First-principles data

Crystal & Symmetry & Theory & Remark & Formation energy referenced to the Fm$\bar{3}$m phases of PdPtIn$_{2}$ and PdAuIn$_{2}$ [meV atom⁻¹] \\
\hline
Pd3Pt2AuIn6 & Immm & GGA-PBEsol & doubtful & -1.277 \\